r2SCANh run on TlTaO4 in P2/c, monoclinic finished: formation energy from the elements = -2.16 eV per atom